wurtzite AlN (P63mc), Ge on Al's site next to interstitial H, charge +1, spin 1/2, about Cs symmetry / PBEsol on HSE06 geometries (remark: this charge is never the stable one) / net spin on all the Al atoms 0.10 electrons / net spin on all the Ge atoms 0.00 electrons / net spin on all the H atoms 0.49 electrons / net spin on all the N atoms 0.41 electrons
sapphire (aluminium oxide), hafnium-silicon pair (Hf_Al–Si_Al), -1 charge state, S = 1/2, symmetry close to C3 / r2SCAN on HSE06 geometries (remark: this charge is never the stable one) / net spin on all the Al atoms 0.04 electrons / net spin on all the Hf atoms 0.04 electrons / net spin on all the O atoms 0.43 electrons / net spin on all the Si atoms 0.49 electrons